Simulation summary

formula  space group  system  theory  remark  electron effective mass [m₀]
CuScSrTe3  Cmcm  -  r2SCAN  -  0.62
Zn4Cd2STe4Se  Cm  -  r2SCAN  -  0.12
Ca6SO2Cl6  P-31m  -  HSE06+D3  -  0.82
Na2MgSnSe4  I-4  -  MS1  -  0.33
ScGeBiTe4  R3m  -  rev-vdW-DF2  -  0.50
Sb4S2SeTe3  Cm  2D form, 1-layer  rVV10  -  0.13
Hg2Cd3Se2Te3  Cm  -  r2SCAN  doubtful: the gap is so narrow that the bands may be inverted  0.03
NiC4N2H8O4  C2/m  2D form, 2L  rVV10  doubtful  1.49